Calculations on the point defect O_i[0] in ordered PbS0.75Se0.25 (No. 65) (supercell of 32 atoms) with r²SCAN yield a calculated maximum bandgap in the neighbourhood of the Fermi energy of 0.562 eV and a calculated occupied-unoccupied gap of 0.562 eV. With r2SCAN+D3(BJ)-ATM, we obtain for the point defect Ge_P in CrVO4-type aluminum phosphate (site fraction 1/8) a substitutional energy of 5.14 eV.